## Bi2SSe2(001) surface (Pnma, no. 62), 11.5 Å film
MS0 results
calculated smallest direct gap: 1.643 eV